Simulation summary

[r2SCAN] Ce-doped MgZnO₂ (Pmc2₁), 6.25% Ce_Zn, 1.3×10²¹ cm⁻³, ordered alloy, neutral dopants in a periodic supercell, undoped r2SCAN lattice parameters, without SOC (remark: not checked against measurements; dopant states pin the Fermi level, so the carrier count is an estimate): mean energy of the minority-spin Ce f level in the conduction band (above the valence band edge) = 5.38 eV, bottom of the minority-spin Ce f level in the conduction band (above the valence band edge) = 4.64 eV, top of the minority-spin Ce f level in the conduction band (above the valence band edge) = 6.30 eV, filling of the minority-spin Ce f level in the conduction band = 0.0 %, share on Ce of the minority-spin Ce f level in the conduction band = 81 %